Calculated properties

| Compound | Space group | Functional | Remark | Result |
|---|---|---|---|---|
| TlNdSe2 | R-3m | hybrid DFT (HSE06) | - | undoped Seebeck coefficient (a, 900 K) 28 μV/K |
| Ga$_2$SnSe$_4$ | Cccm | r2SCAN with spin–orbit coupling | - | undoped Seebeck coefficient (900 K) -20 μV/K |
| Bi$_3$AsS$_6$ | P2$_1$/m | r2SCAN with spin–orbit coupling | The undoped crystal's own electrons and holes change the coefficient by 10 μV/K or more up to 10¹⁸ per cm³ at 600 K and up to 10²⁰ at 900 K, and the second set's often at heavier doping and lower temperature too. Those values, of which some even have their sign reversed, hang on the gap, and on giving electrons and holes the same relaxation time. r2SCAN usually makes a gap too narrow. HSE06 gives these bands a gap of 0.95 eV | undoped Seebeck coefficient (best conducting, 300 K) -806 μV/K; undoped Seebeck coefficient (second, 300 K) -405 μV/K |
| BiAsSe$_3$ | P2$_1$/m | r2SCAN with spin–orbit coupling | The undoped crystal's own electrons and holes change the coefficient by 10 μV/K or more up to 10¹⁸ per cm³ at 300 K, up to 10¹⁹ at 600 K and up to 10²⁰ at 900 K, and the second set's often at heavier doping and lower temperature too. Those values hang on the gap, and on giving electrons and holes the same relaxation time. r2SCAN usually makes a gap too narrow. HSE06 gives these bands a gap of 0.30 eV | undoped Seebeck coefficient (900 K) 30 μV/K |
| Zr2N2Se | P63/mmc | HSE06 with spin–orbit coupling | - | undoped Seebeck coefficient (a, 600 K) -285 μV/K; undoped Seebeck coefficient (a, 900 K) -213 μV/K; undoped Seebeck coefficient (c, 600 K) 25 μV/K; undoped Seebeck coefficient (c, 900 K) -75 μV/K |
| BaCdSbF | P4/nmm | HSE06 with spin–orbit coupling | - | undoped Seebeck coefficient (a, 300 K) -348 μV/K; undoped Seebeck coefficient (c, 300 K) -1169 μV/K |
| Ba$_3$Cd$_2$Sb$_4$ | C2/m | r2SCAN with spin–orbit coupling | The undoped crystal's own electrons and holes change the coefficient by 10 μV/K or more up to 10²⁰ per cm³ at 300 K, up to 10²⁰ at 600 K and up to 10²¹ at 900 K, and the second set's often at heavier doping and lower temperature too. Those values, of which some even have their sign reversed, hang on the overlap, and on giving electrons and holes the same relaxation time. r2SCAN can close a real gap. HSE06 gives these bands no gap | undoped Seebeck coefficient (300 K) -7 μV/K; undoped Seebeck coefficient (600 K) -8 μV/K |
| Ba$_3$Sn$_2$ | P4$_3$2$_1$2 | r2SCAN with spin–orbit coupling | The undoped crystal's own electrons and holes change the coefficient by 10 μV/K or more up to 10¹⁹ per cm³ at 600 K and up to 10²⁰ at 900 K, and the second set's often at heavier doping and lower temperature too. Those values, of which some even have their sign reversed, hang on the gap, and on giving electrons and holes the same relaxation time. r2SCAN usually makes a gap too narrow. HSE06 gives these bands a gap of 0.71 eV | undoped Seebeck coefficient (a, 600 K) -167 μV/K; undoped Seebeck coefficient (c, 600 K) -106 μV/K; undoped Seebeck coefficient (c, 900 K) -96 μV/K |
| Ti$_2$CS | P6$_3$/mmc | r2SCAN with spin–orbit coupling | The undoped crystal's own electrons and holes change the coefficient by 10 μV/K or more up to 10²¹ per cm³ at 300 K, up to 10²¹ at 600 K and up to 10²¹ at 900 K, and the second set's often at heavier doping and lower temperature too. Those values hang on the overlap, and on giving electrons and holes the same relaxation time. r2SCAN can close a real gap | undoped Seebeck coefficient (300 K) -21 μV/K; undoped Seebeck coefficient (600 K) -27 μV/K; undoped Seebeck coefficient (900 K) -27 μV/K |
| Sr$_2$Ca$_2$Bi$_2$S | I4/mmm | HSE06 with spin–orbit coupling | - | undoped Seebeck coefficient (a, 600 K) -294 μV/K; undoped Seebeck coefficient (a, 900 K) -167 μV/K |
| LaSe$_2$ (lanthanum diselenide) | P4/nmm | r2SCAN with spin–orbit coupling | The undoped crystal's own electrons and holes change the coefficient by 10 μV/K or more up to 10²⁰ per cm³ at 300 K, up to 10²¹ at 600 K and up to 10²¹ at 900 K, and the second set's often at heavier doping and lower temperature too. Those values hang on the overlap, and on giving electrons and holes the same relaxation time. r2SCAN can close a real gap | undoped Seebeck coefficient (900 K) 2 μV/K |
| Bi$_2$Sn$_3$Te$_2$S$_4$ | R$\bar{3}$m | r2SCAN with spin–orbit coupling | The undoped crystal's own electrons and holes change the coefficient by 10 μV/K or more up to 10¹⁹ per cm³ at 300 K, up to 10²⁰ at 600 K and up to 10²⁰ at 900 K, and the second set's often at heavier doping and lower temperature too. Those values hang on the gap, and on giving electrons and holes the same relaxation time. r2SCAN usually makes a gap too narrow. HSE06 gives these bands a gap of 0.12 eV | undoped Seebeck coefficient (a, 300 K) -8 μV/K; undoped Seebeck coefficient (a, 600 K) 0 μV/K; undoped Seebeck coefficient (a, 900 K) 3 μV/K; undoped Seebeck coefficient (c, 300 K) 220 μV/K; undoped Seebeck coefficient (c, 600 K) 224 μV/K; undoped Seebeck coefficient (c, 900 K) 150 μV/K |
| BaSrMgAsP | Cmc2$_1$ | HSE06 with spin–orbit coupling | - | undoped Seebeck coefficient (c, 900 K) 2 μV/K |
| ScRhSi$_2$ | Pnma | HSE06 with spin–orbit coupling | - | undoped Seebeck coefficient (c, 300 K) 3 μV/K; undoped Seebeck coefficient (c, 600 K) 4 μV/K; undoped Seebeck coefficient (c, 900 K) 3 μV/K |
| Sr$_2$Zn$_2$O$_2$TeS | P3m1 | HSE06 with spin–orbit coupling | - | undoped Seebeck coefficient (600 K) -95 μV/K |
| α-lead dioxide | Pbcn | HSE06 with spin–orbit coupling | - | undoped Seebeck coefficient (c, 300 K) -386 μV/K; undoped Seebeck coefficient (c, 600 K) -190 μV/K; undoped Seebeck coefficient (c, 900 K) -138 μV/K |